TaRuIrCo (space group No. 47), ε_[010] = +2.4%, uniaxial; vdW-DF-cx; N(E) within ~0.2 eV of EF 0.891 states/eV per atom; average Fermi velocity 3.766 10⁵ m/s